First-principles data

- Sc2MgCu in P4/mmm: r²SCAN electrons per atom (filled shells, Sc 3d) 2.0, band centre from the Fermi level (filled shells, Sc 3d) -1.56 eV, electrons per atom (filled shells, Cu 3d) 9.7, band centre from the Fermi level (filled shells, Cu 3d) -3.49 eV